DFT results

1. Ag2CdGeS4 (I-42m): DFT (r2SCAN) phonon cut-off frequency ν_max 394 cm-1, highest LO phonon frequency at Γ 392 cm-1, mean phonon frequency 180 cm-1, Debye temperature from the mean lattice vibrational frequency 345 K, maximum phonon gap 63 cm-1, ZPE 33.4 meV atom⁻¹